Calculated properties

Ge3S2Te3Se, sheet by HSE06 hybrid DFT => calculated band gap E_g 0.00 eV